Simulation summary

Task: estimate the r2SCAN meta-GGA result for Cd7ZnSe8 (P3m1, No. 156).
Answer: m_h* (harmonic average over directions) 0.285 m_e

Task: estimate the DFT-LDA result for half-Heusler TaFeSb (-1.5% [110] uniaxial strain) (remark: doubtful).
Answer: m_h* (harmonic average over directions) 0.966 m_e

Task: estimate the GLLB-SC result for Sc3YB2N6 (Cm, No. 8) (ε_biax = -3% in the (100) plane) (remark: doubtful).
Answer: m_h* (harmonic average over directions) 1.778 m_e

Task: estimate the mBJ result for YAlO3 (Imma, No. 74) (remark: doubtful).
Answer: m_h* (harmonic average over directions) 1.206 m_e

Q: What does r2SCAN meta-GGA give for elpasolite Cs2LiYCl6 (Fm-3m) (-1% uniaxial strain along [110]) (remark: doubtful)?
A: The m_h* (harmonic average over directions) is 1.603 m_e.

Task: estimate the LAK result for MgZn2S2Se (P3m1, No. 156).
Answer: m_h* (harmonic average over directions) 0.459 m_e

Task: estimate the GGA-PBEsol result for NaPt2S3 (R-3m, No. 166).
Answer: m_h* (harmonic average over directions) 1.232 m_e, isotropic shear modulus μ (Hill approximation) 17.21 GPa, E_VRH 45.19 GPa, second-order elastic constant C11 106.9 GPa and second-order elastic constant C12 37.45 GPa

Q: What does r2SCAN meta-GGA give for Mg4GeSiO8 (C2/m, No. 12) (lattice fixed to that of Mg4SnSiO8) (remark: doubtful)?
A: The m_h* (harmonic average over directions) is 3.193 m_e.